First-principles data

clean InP(001)-2×4 with mixed dimers, neutral Se atom on P's site, 2.77 nm² cell | HSE06-D3(BJ)//r²SCAN+rVV10 (remark: r2SCAN+rVV10 missed its lab check; the reference's carrier lies at the surface, so it depends on that one's depth) | segregation energy from the seventh atomic layer to the top atomic layer (negative if favourable): -0.90 eV | segregation energy from the seventh atomic layer to the third atomic layer (negative if favourable): -0.55 eV | segregation energy from the seventh atomic layer to the fifth atomic layer (negative if favourable): -0.13 eV